Within HSE06, Cu on Mg's site in MgO in Fm-3m (net spin 1 μB at charge 0 and 0 μB at charge -1) (remark: such values missed their lab check) is found to have a relaxation energy (charge 0, from the geometry of charge -1) of 1.38 eV, a Huang Rhys factor (charge 0, from the geometry of charge -1) of 20, an effective phonon energy (charge 0, along the 0/-1 configuration coordinate) of 63 meV, a relaxation energy (charge -1, from the geometry of charge 0) of 1.43 eV, a Huang Rhys factor (charge -1, from the geometry of charge 0) of 21 and an effective phonon energy (charge -1, along the 0/-1 configuration coordinate) of 63 meV.
wz-GaN:Mg,W with 12.5% Mg and 4.17% W as percentages of all cation sites (fully relaxed, single Ga40Mg6W2N48 SQS) was studied in r2SCAN (remark: not checked against measurements), where its longitudinal sound speed along c at open circuit equals 7.49 km/s.
The reaction S-H* + SiH3(NiPr2) → S-SiH3* + HNiPr2 (first ligand exchange) on zinc-blende-structure ZnS(110) with one H2S on each top Zn, two intact for every one split into SH and H (slab model with a 1.22 nm² lateral cell) was studied in transition-state theory on r²SCAN+rVV10 (remark: this method missed its lab check on barriers; a barrierless path may exist; a lower path may exist; the products lie above the transition state; the reference surface relaxed to a lower form), where its log10 of the rate constant of crossing the barrier in s⁻¹ (from the adsorbed state, 100 °C) equals 6.8, its log10 of the rate constant of crossing the barrier in s⁻¹ (from the adsorbed state, 200 °C) equals 7.9, its log10 of the rate constant of crossing the barrier in s⁻¹ (from the adsorbed state, 300 °C) equals 8.6 and its log10 of the rate constant of crossing the barrier in s⁻¹ (from the adsorbed state, 400 °C) equals 9.1.
Within r²SCAN+rVV10, SiH2(NHtBu)2 adsorbed on bare β-Si3N4(0001) (intact molecule, surface coverage 0.67 nm^-2) (remark: partly dissociated, with a bond stretched by over 18%; the surface is metastable, as it has a lower form; at best metastable, as a reacted form is lower in r2SCAN+rVV10) is found to have a deformation energy of the surface of 1.58 eV, a deformation energy of the adsorbate of 5.02 eV, an interaction energy of the deformed adsorbate and surface of -12.25 eV and a nonlocal dispersion term of the adsorption energy of -0.80 eV.
Within r²SCAN ΔSCF on r²SCAN+rVV10 geometries, a surface O atom (bonded to H and 3 La; 0.4 Å above the adsorbate-free surface's top heavy atom) beside reacted acetylacetone (enol) (split into C5H7O2 (on La) and H (on O)) on clean (0001) surface of hexagonal La2O3 (surface coverage 0.83 nm⁻²) (remark: its lab check passed, but had no case like this; other products may be lower; a little less sure, as it converged slowly) is found to have a core-level O 1s binding energy (from the vacuum level of the adsorbate-free surface, calibrated to one measured line) of 535.81 eV.
An O atom (bonded to 2 In and 2 Zn; 2.72 Å from the defect) at interstitial H (charge +1; as a hydroxyl; nearest metals Zn at 2.5 Å, In at 2.6 Å, Zn at 2.6 Å, Zn at 2.6 Å and In at 3.0 Å) in In-Zn-O in the amorphous phase (In:Zn at. ratio 1:2) was studied in r2SCAN (remark: such values missed their lab check; a learned potential made the glass; includes a lasting rearrangement of the glass), where its quadrupole coupling C_Q of ¹⁷O equals -1.87 MHz and its field-gradient asymmetry η equals 0.46.
CH2CH2I adsorbed on Mo(110) precovered with 1.1 PhMe per nm² (slab area 1.75 × 10⁻¹⁴ cm² per cell) was studied in r²SCAN+rVV10//rev-vdW-DF2 (remark: the same calculation in rev-vdW-DF2 missed its lab check on clean surfaces; an adsorbed state may be short-lived), where its formation energy (against CH4(g), HI(g) and H2(g)) equals 0.84 eV.
Ni(tmeda)Cl2* + AlH(CH3)2* → Ni(tmeda)Cl* + AlH(CH3)2Cl* on NiAl(100) (Al-terminated) (tmeda: tetramethylethylenediamine) was studied in optB88-vdW//rev-vdW-DF2 (remark: the same calculation in rev-vdW-DF2 missed its lab check; the barrier may be far too high, as the path may not begin at the reactant's lowest pose; only an estimate, as no saddle converged), where its activation barrier from the separately adsorbed reactants equals 0.31 eV.
A Mg–F defect pair (Mg(Si)–F(i)) in 4H-silicon carbide in P63mc (4H polytype, charge -1, on the Si site with 4 C at 1.88 to 1.89 Å, atom: F with 1 C at 1.44 Å and 1 Mg at 1.77 Å, part of the defect) was studied in r²SCAN ΔSCF (remark: such values missed their lab check, which had only other elements), where its core-level F 1s binding-energy shift (relative to F on C's site at charge +1) equals -1.38 eV, its initial-state part of the F 1s shift (relative to F on C's site at charge +1) equals -1.49 eV and its final-state (screening) part of the F 1s shift (relative to F on C's site at charge +1) equals 0.11 eV.
Within r²SCAN + defect scattering theory, a B–vacancy defect pair (B(i)–Vac(Al)) in aluminum (Al) in Fm-3m is found to have a residual resistivity in the dilute limit of 3.96 μΩ cm per at.%.
Within PBEsol with a finer k-mesh on r²SCAN+rVV10 geometries, a shorted capacitor of polar (Pca21) Hf0.5Zr0.5O2 (001) between C-ended TiC(111) electrodes (8 cation planes thick, ordered alloy, rock-salt TiC strained to fit the film, single domain, polarization counted from cubic fluorite) (remark: the same calculation in r2SCAN+rVV10 missed its lab check; an electrode reconstructed; an interface reacted; includes any change in the interface's bonding) is found to have a change in the electron barrier on polarization switching (pointing away from the electrode minus toward it) of -0.47 eV.
the breakdown of surface-bound CHNC to adsorbed CH and CN fragments on (010)-oriented ScSi (Sc/Si surface termination, unit cell edges c < a < b) was studied in harmonic transition-state theory on r²SCAN+rVV10//rev-vdW-DF2 (remark: the same calculation in rev-vdW-DF2 missed its lab check on barriers), where its log10 of the forward rate constant in s⁻¹ (200 °C) equals 4.2, its log10 of the forward rate constant in s⁻¹ (300 °C) equals 5.8, its log10 of the forward rate constant in s⁻¹ (400 °C) equals 6.9 and its log10 of the backward rate constant in s⁻¹ (300 °C, per site at unit coverages) equals -6.3.